HSE06//r2SCAN+rVV10 run on α-quartz SiO2(0001) with 9.7 F per nm², after adsorbing 2.8 HF per nm², removal of one surface atom as SiF4(g), 1.44 nm² cell (remark: not checked against measurements; a rebuilt layer, which a real surface needn't reach; an upper bound) finished: removal energy (at the easiest site found, with any ligands taken from the surface) = 2.29 eV
r2SCAN + harmonic transition-state theory run on O vacancy near the interface of SiO₂ on polar GaN surfaces, 1.2 Å into the amorphous SiO2 from interface 1, the Ga face, (0001), of GaN against SiO2, total charge 0, reaction: the O vacancy + H2 → 2 H on its cations (remark: one path at one site in one model; more than one step, with one saddle converged; only H's modes are counted, with one too many at the saddle; no tunnelling; not checked against measurements) finished: kinetic isotope effect on the forward rate, hydrogen over deuterium (at 125 °C) = 0.8, kinetic isotope effect on the forward rate, hydrogen over deuterium (at 400 °C) = 1.0, kinetic isotope effect on the reverse rate, hydrogen over deuterium (at 125 °C) = 0.9, kinetic isotope effect on the reverse rate, hydrogen over deuterium (at 400 °C) = 0.9
RPBE//rev-vdW-DF2 run on formation of CH₃N(CH₂)NH₂* and H* from (CH₃)₂NNH₂* on the Rh(111) slab with EtCp preadsorbed at a surface density of 1.9 nm⁻², lateral cell area: 1.57 nm² finished: activation barrier from the adsorbed reactant = 1.06 eV
PBEsol on HSE06 geometries run on α-Al2O3 [R-3c], Hf on Al's site next to Hf on Al's site, charge -1, spin 1/2, about Ci symmetry, nucleus: Hf with 6 O at 2.07 to 2.21 Å, part of the defect and with the most spin, mean of 2 alike (remark: hardly checked against measurements for such a metal; the orbital term is left out, and may be large; the isotropic part lacks core polarization) finished: isotropic ¹⁷⁷Hf hyperfine coupling a = 12.2 MHz, axial ¹⁷⁷Hf hyperfine coupling b (A∥ = a + 2b) = -9.63 MHz
PBE0-D3(BJ)/SMD//B3LYP-D4 run on aqueous reaction Si(NH₂)₂(OH)-N(SiH₃)₂ + HF + H₃PO₄ (Si–N cleavage, silicon nitride cluster model), reactants plus 3 explicit H2O, preformed etchant complex conc. 1 M, associative mechanism (remark: this method missed its lab check; probably overstates the barrier, as another protonated group would leave first; ωB97M-V's Si-N barriers are far below those from measured etch rates) finished: Gibbs energy barrier at 25 °C (largest rise from the reactants or any minimum reached first) = 47.9 kJ/mol, log10 of the Eyring rate per bond in s⁻¹ (25 °C, 1 mol/L of preassociated etchant) = 4.4
r2SCAN+rVV10 run on antipolar orthorhombic ZrO₂ (Pbca) with 3.12% N substitution on the anion sublattice and 1.56% compensating vacancies on the O sublattice, in-plane lattice fixed to that of the (001)-oriented polar phase under 0% biaxial strain, own lowest-energy orientation, Zr₃₂O₆₁N₂ supercell finished: effective coordination number of Zr = 6.7, mean bond length of Zr = 2.152 Å, effective coordination number of O = 3.4, mean bond length of O = 2.151 Å, effective coordination number of N = 3.8, mean bond length of N = 2.135 Å
r²SCAN run on In-Zn-O in the amorphous phase (In:Zn at. ratio 1:5), In atom (with a share of the trapped electrons; neighbours O at 2.08, 2.16 and 2.24 Å; nearest metal Zn at 2.68 Å; 1.25 Å from the defect) at an O vacancy (charge 0; the missing O was bonded to 2 In and 2 Zn; nearest metals In at 1.2 Å, Zn at 2.0 Å, In at 2.5 Å, Zn at 2.7 Å and Zn at 3.6 Å) (remark: not checked against measurements; a learned potential made the glass; with the core hole its sign may differ) finished: initial-state In 1s binding-energy shift (relative to its element's mean in the defect-free film) = 0.31 eV, initial-state In 1s binding-energy shift (relative to the same atom without the defect) = 0.08 eV
r2SCAN on r2SCAN+rVV10 geometries run on p(2×2) asymmetric-dimer reconstruction of clean Si(100), surface Si atom (bonded to 3 Si, and to Ti of the adsorbate; 0.4 Å below the adsorbate-free surface's top heavy atom) beside intact adsorbed TiI4, surface coverage 0.85 nm⁻² (remark: at best metastable, as a reacted form is lower) finished: Bader charge of Si (ground state) = -0.18 e
HSE06 on r2SCAN geometries run on amorphous In₂O₃ (a-In₂O₃), nearest metal to an H on metal at an O vacancy holding two H (charge 0) (remark: such values missed their lab check, which had only other elements; a learned potential made the glass; some sites aren't minima in HSE06; some sites include a lasting rearrangement of the glass) finished: size of the quadrupole coupling C_Q of ¹¹⁵In (mean over 14 sites where that is In) = 271 MHz, size of the quadrupole coupling C_Q of ¹¹⁵In (lowest of 14 sites where that is In) = 146 MHz, size of the quadrupole coupling C_Q of ¹¹⁵In (highest of 14 sites where that is In) = 489 MHz, scatter (1σ) of the size of the quadrupole coupling C_Q of ¹¹⁵In (over 14 sites where that is In) = 88 MHz, size of the quadrupole coupling C_Q of ¹¹⁵In (mean over the 4 sites where it's bonded to 4 O and 1 H) = 291 MHz, size of the quadrupole coupling C_Q of ¹¹⁵In (mean over the 6 sites where it's bonded to 5 O and 1 H) = 278 MHz
HSE06 ΔSCF on r2SCAN+rVV10 geometries run on clean (1̄11)-oriented monoclinic HfO₂ surface, surface Hf atom (bonded to 6 O, and to Cl of the adsorbate; 1.3 Å below the adsorbate-free surface's top heavy atom; one of 3 alike) beside the adsorbed product of the step SiCl4 → SiCl3* + Cl*, surface coverage 0.76 nm⁻² (remark: its lab check passed, but had no case like this; its calibration, in a metal, may not carry over; the product may have lower forms; less sure for a transition metal in a compound) finished: core-level Hf 4f7/2 binding energy (from the vacuum level of the adsorbate-free surface, calibrated to one measured line) = 21.63 eV
DD-PBE0 on HSE06 geometries run on HfSiO4 [I41/amd], Al on Si's site next to N on O's site, charge +1, spin 1/2, about C1 symmetry, nucleus: Hf with 8 O at 2.04 to 2.42 Å, 3.32 Å from the atom with the most spin (remark: this charge is never the stable one; the isotropic part lacks core polarization) finished: isotropic ¹⁷⁷Hf hyperfine coupling a = 7.58 MHz, axial ¹⁷⁷Hf hyperfine coupling b (A∥ = a + 2b) = 1.12 MHz
PBE0-D3(BJ) on r2SCAN+rVV10 geometries run on silicon (amorphous, hydrogenated, 10 at.% H, cell formula H₁₂Si₁₀₈), reaction Si-H + HBr → Si-Br + H2 of one molecule with one Si-H bond, attack on Si at one representative 1.5 Å bond, its nearest-neighbour distances being 1.50 Å to H and 2.38, 2.39 and 2.41 Å to Si, with the outgoing H attached to 1 Si (remark: barely checked against measurements; a learned potential made the glass; probably about 0.2 eV too low, to judge by coupled cluster on molecules) finished: activation barrier (from the molecule's lowest state beside the bond) = 0.18 eV
PBEsol ΔSCF on HSE06 geometries run on Al2O3 on Al0.25Ga0.75N(0001), N atom (bonded to 2 Al at 1.89 to 2.15 Å and 2 Ga at 1.94 to 1.96 Å; 3.2 Å from the defect's centre; 0.8 Å into the Al0.25Ga0.75N from the interface at the N face (000-1) of Al0.25Ga0.75N) at an N dangling bond (backed by three Al) (charge 0; spin moment 1 μB; 1.3 Å into the Al0.25Ga0.75N from the interface at the N face (000-1) of Al0.25Ga0.75N) in a stack (remark: atoms' shifts narrowly missed their lab check; one small model of the interface; the glass has partly ordered; the mean of any spin-split line) finished: core-level N 1s binding-energy shift (relative to the same atom without the defect) = -0.04 eV
binary-encounter-Bethe (BEB) theory on G0W0 levels//ωB97X-D3(BJ) run on gaseous HfCp2H, name: bis(cyclopentadienyl)hydridohafnium (remark: not checked against measurements) finished: total electron-impact ionization cross section at 8 eV = 0.688 Å², total electron-impact ionization cross section at 10 eV = 1.90 Å², total electron-impact ionization cross section at 12 eV = 4.07 Å², total electron-impact ionization cross section at 15 eV = 7.73 Å², total electron-impact ionization cross section at 20 eV = 14.1 Å², total electron-impact ionization cross section at 30 eV = 23.0 Å²
CCSD(T) with measured sublimation enthalpies run on reaction Mo(CH2CHCH2)Cp(CO)2(g) + 21/2 O2(g) → Mo(s) + 8 CO2(g) + 2 CO(g) + 5 H2O(g) finished: reaction enthalpy at 298 K = -45.84 eV
ωB97X-D3(BJ) run on gas-phase proton-transfer reaction SiH₂I₂ + PH₃ → PH₂SiHI₂ + H₂ finished: reaction entropy at 298 K and 1 bar = -25.7 J/(mol K), zero-point contribution to the reaction enthalpy = -10.6 kJ/mol